Within SCAN, orthorhombic Zn2Cd2STe3 (Cmm2, no. 35) (remark: doubtful: it includes the strain energy of another functional's geometry) is found to have an energy of mixing ΔE_mix (reference states: Cd4STe3 and Zn4STe3, both in space group P-43m) of 12.97 meV atom⁻¹.

rhombohedral Zn3CdSTe3 (R3m, no. 160) was studied in DFT-PBEsol, where its energy of mixing ΔE_mix (reference states: Cd4STe3 and Zn4STe3, both in space group P-43m) equals 9.89 meV atom⁻¹.